Computed values

formula	space group	system	method	remark	result
bare (10-10)-oriented AlN surface	-	ordered monolayer of the phosphonic acid C12H24F3O3P (R-PO(OH)2 → RPO3H* + H*, R = 12,12,12-trifluorododecyl, H* on a surface anion), packing density 4.32 molecules/nm², 2 per supercell	rev-vdW-DF2	this kind of calculation missed its lab check; such changes were mostly too negative; protons moved, so the layer isn't quite the equation's product; the molecules pull a cation off the surface, and may etch it	change in work function on coating (the step in the vacuum level, with no band bending) 0.58 eV
LaF3(0001)	-	ligand transfer F* + SiCl3(CH3) → Cl* + SiFCl2(CH3), which hands Cl to a top La atom (originally bonded to 9 F), 1.33 nm² cell	ωB97M-V//r2SCAN+rVV10	r2SCAN+rVV10 missed its lab check on barriers; other bonds change too	activation barrier (from the adsorbed state) 0.24 eV; transition-state energy (relative to the separated reactants) -0.44 eV; reverse barrier (from the adsorbed products) 0.97 eV; overall barrier (largest rise from any state to a later one, desorption included) 0.74 eV
Al(N(CH3)2)3 adsorbed on Al-terminated θ-CuAl2(001) precovered with 6.6 I per nm²	-	surface cell area 1.83 nm²	r2SCAN+rVV10//rev-vdW-DF2	the same calculation in rev-vdW-DF2 missed its lab check on clean surfaces	adsorption energy (negative if bound) -0.81 eV
a single Zn adatom on α-cristobalite SiO2(101) with 2.4 OSiMe3 and 2.4 OH per nm²	-	unreacted with the surface	PBEsol	the same calculation in r2SCAN+rVV10 missed its lab check; an atom lies within the surface	binding energy against the free atom (positive if bound) 0.07 eV
adsorbate-free Mo(110)	-	band of the in-plane vibration of H bonded to three Mo (mixed with the bend of CH bonded to two C and Mo; the higher in wavenumber of 2 such; one mode per cell) at the reacting site after the step C5H5* → C5H4* + H* (earlier: Cp is adsorbed alone), cell area 1.1 nm²	r2SCAN+rVV10	the product may have lower forms	share of the named motion in the band 47 %
Al0.25Ga0.75N/SiO2 heterostructure formed on the polar surfaces of Al0.25Ga0.75N	-	Al atom (bonded to 1 O at 1.80 Å and 3 N at 1.85 to 1.88 Å; bonded to the added O; 1.5 Å into the Al0.25Ga0.75N from the interface at the N face (000-1) of Al0.25Ga0.75N) at an N dangling bond (backed by two Ga and one Al) with O in place of the N (charge 0; 1.1 Å into the Al0.25Ga0.75N from the interface at the N face (000-1) of Al0.25Ga0.75N) in a stack	PBEsol ΔSCF on HSE06 geometries	atoms' shifts narrowly missed their lab check; one small model of the interface; the frozen core made Al's shifts 12% off in test molecules	core-level Al 2p binding-energy shift (relative to the same atom without the defect) 0.21 eV; initial-state part of the Al 2p shift (relative to the same atom without the defect) 0.16 eV; final-state (screening) part of the Al 2p shift (relative to the same atom without the defect) 0.05 eV
an O vacancy with added 2 F near the interface of amorphous HfO2 on amorphous SiO2	-	2.0 Å into the amorphous HfO2 from interface 1	HSE06	one site in one model; the defect moves or rebonds away from this site; a lower structure may be missing; not checked against measurements	binding energy (positive if bound) relative to 2 separate atoms of interstitial F 4.7 Å into the amorphous HfO2 (Fermi level at the VBM of amorphous HfO2) 4.33 eV; binding energy (positive if bound) relative to 2 separate atoms of interstitial F 4.7 Å into the amorphous HfO2 (Fermi level at mid-gap of amorphous HfO2) 2.12 eV
the reaction Pt(CH2CHCH2)* + O* → Pt(CH2CCH2)* + OH* on Pt(111)	-	-	harmonic transition-state theory on optB88-vdW//rev-vdW-DF2	the same calculation in rev-vdW-DF2 missed its lab check on barriers	log10 of the forward rate constant in s⁻¹ (200 °C, per site at unit coverages) -0.9; log10 of the forward rate constant in s⁻¹ (300 °C, per site at unit coverages) 1.5; log10 of the forward rate constant in s⁻¹ (400 °C, per site at unit coverages) 3.2; log10 of the backward rate constant in s⁻¹ (300 °C, per site at unit coverages) 4.2
amorphous In-Ga-Zn oxide (In:Ga:Zn = 2:3:1)	-	12 Zn atoms, defect-free, quenched sample 5	r2SCAN	such values missed their lab check; a learned potential made the glass	mean size of the quadrupole coupling C_Q of ⁶⁷Zn (over all) 21.1 MHz; mean size of the quadrupole coupling C_Q of ⁶⁷Zn (over the 8 bonded to 4 O) 23.8 MHz; mean size of the quadrupole coupling C_Q of ⁶⁷Zn (over the 4 bonded to 5 O) 15.8 MHz
orthorhombic TiSi2	#70	substitutional Re impurity at the Si site, Δμi ≤ 0 and vacancy E_f ≥ 0 as the only bounds on the rich limits, no limits from other compounds	PBEsol on r2SCAN geometries	not checked against measurements	solution energy (Ti-rich, Re from bulk Re) 0.91 eV; solution energy (Si-rich, Re from bulk Re) 1.91 eV
the reaction HCOOH* → HCO* + OH* on Rh(211) precovered with 1.7 hfac per nm²	-	1.78 nm² cell, hfac: hexafluoroacetylacetonate	r2SCAN+rVV10//rev-vdW-DF2	not checked against measurements; the layer has a lower arrangement that the search missed; the search may have missed a lower arrangement of the layer; the slab's lower magnetic state isn't used	reaction energy (each species adsorbed separately) -0.50 eV
amorphous Si3N4 at surface coverages of 4.3 nm⁻² for NH2 and 4.3 nm⁻² for NH	-	band of the antisymmetric C-H stretch of CH3 bonded to N (the 3rd highest in wavenumber of 3 such; 3 modes per cell) at the reacting site after the step N-H* + Hf(NMe2)4 → N-Hf(NMe2)3* + HNMe2, cell area 1.2 nm²	PBEsol	not checked against measurements; one small patch, and a learned potential made the glass; the product may have lower forms; rough, from few k-points	infrared intensity (per cell, summed over both in-plane directions) 190 km/mol
bilayer of H-WSeTe (Te-W-Se from the bottom) on H-WSeTe (Se-W-Te from the bottom) in AbA BcB stacking	-	bottom-up stacking notation, uppercase anions	optB86b-vdW	not checked against measurements; sensitive to the choice of valence shells	interlayer spacing between the facing atomic planes 3.566 Å
Ag/Re(0001) (single adatom, B step, triangular microfacet)	-	-	transition-state theory on r2SCAN+rVV10	this method missed its lab check on barriers	rate per path of hopping along the step's foot (25 °C) 500000 s⁻¹; rate per path of hopping along the step's foot (100 °C) 9.7e+06 s⁻¹; rate per path of hopping along the step's foot (250 °C) 2.9e+08 s⁻¹; rate per path of hopping along the step's foot (400 °C) 1.9e+09 s⁻¹
monoclinic ZrO2	#14	Ta-Ga pair (Ta_Zr–Ga_Zr), charge +1, spin 1/2, about C1 symmetry, nucleus: O with 3 Zr at 2.04 to 2.19 Å, 2.74 Å from the atom with the most spin	PBEsol on HSE06 geometries	a lower, rearranged state exists	isotropic ¹⁷O hyperfine coupling a -6.86 MHz; axial ¹⁷O hyperfine coupling b (A∥ = a + 2b) -12.9 MHz; net spin on the atom (in its Voronoi cell) 0.083 electrons
cleavage of the Si–H bond in the SiH(SiH3)2–H cluster model of silicon by F⁻ in aqueous solution	-	plus 6 explicit H2O, etchant conc. 1 M, proceeding directly with no adduct on a path other than the lowest found	LC-ωPBE-D3(BJ)/SMD//B3LYP-D4	this method missed its lab check	Gibbs energy barrier at 25 °C (largest rise from the reactants or any minimum reached first) 116.3 kJ/mol
Si0.5Ge0.5(100) terminated with OH on the Si and H on the Ge of every mixed Si–Ge dimer, in an alternating arrangement along the row	-	recoil ejection of Si(OH) from the surface, single trajectory, E_recoil = 8.413 eV, Si(OH) kicked collectively along the outward normal, 2 Si–Si + 1 Si–Ge bonds to the surface, Si depth 2.18 Å below the top atom, cell area 1.22 nm², 0 K	r2SCAN molecular dynamics	-	kinetic energy of the Si(OH) along the normal (at 103.29 fs) 0.92 eV; kinetic energy of the Si(OH) along the normal (at 130.29 fs) 0.66 eV
cubic BeTe	#216	tensile axis ∥ [100], all other σij = 0	r2SCAN	past the first instability in r2SCAN	true tensile stress (at 45% tensile strain) 25.4 GPa; true tensile stress (at 47.5% tensile strain) 25.5 GPa; true tensile stress (at 50% tensile strain) 25.2 GPa; true tensile stress (at 52.5% tensile strain) 24.9 GPa
monoclinic Hf0.5Zr0.5O2, space group P21/c, with Ca on 3.12% and W on 3.12% of cation sites	-	zero stress, one Hf15Zr15CaWO64 special quasirandom structure (SQS)	r2SCAN+rVV10	-	mean static permittivity (at fixed strain) 19.1; lowest principal static permittivity (at fixed strain) 15.5; middle principal static permittivity (at fixed strain) 20.1; highest principal static permittivity (at fixed strain) 21.7
CH3CH2O adsorbed on the (0001) surface of ruthenium precovered with 1.3 hfac per nm²	-	1.59 nm² cell, hfac: hexafluoroacetylacetonate	RPBE//rev-vdW-DF2	the same calculation in rev-vdW-DF2 missed its lab check on clean surfaces	formation energy (against CH4(g), H2O(g) and H2(g)) 1.66 eV
HN(CH3)2 on clean Ni(100)	-	1.04 intact molecules per nm²	r2SCAN+rVV10	this method missed its lab check	adsorption energy (negative if bound) -1.55 eV
complex of hydrogen with silicon-site phosphorus close to where HfO2 meets (001)-oriented Si	-	8.5 Å deep in Si, interface 1, top HfO2/Si(001) interface	HSE06	one site in one model; a metastable level; the passivant doesn't stay bonded at the defect; this method missed its lab check	transition level above valence band of Si (+2/+1) 0.36 eV; transition level above valence band of Si (+1/0) 0.15 eV
ordered Hf0.5Zr0.5O2	#7	Y-Al pair (Y_Hf–Al_Hf), polar orthorhombic phase, Hf and Zr in alternate (001) planes, charge -1, spin 1/2, about C1 symmetry, nucleus: Zr with 7 O at 2.06 to 2.33 Å, 3.62 Å from the atom with the most spin	PBEsol on HSE06 geometries	this charge is never the stable one; the isotropic part lacks core polarization	axial ⁹¹Zr hyperfine coupling b (A∥ = a + 2b) -0.55 MHz
BN	F-43m	interstitial Ag, in the lowest form on its migration path	HSE06	not checked against measurements	relaxation volume (charge +1, Fermi level at the valence band top) 21.7 Å³; relaxation volume (charge +1, Fermi level at the conduction band bottom) 22.3 Å³